Within r²SCAN, the Pt_Rh defect (4-fold site) in tetragonal La-Rh-Cu-Al compound La2Rh3CuAl4 (P-4m2) (sublattice concentration 1/12) is found to have a density of states within about 0.4 eV of the Fermi level of 0.691 states/eV per atom.
In substituting for Mn in La2CoMnO6 (R-3) (1 in 4) was studied in HSE06, where its density of states within about 0.4 eV of the Fermi level equals 0.011 states/eV per atom, its net spin moment of the cell equals 22 μB and its largest spin moment on one atom equals 3.130 μB.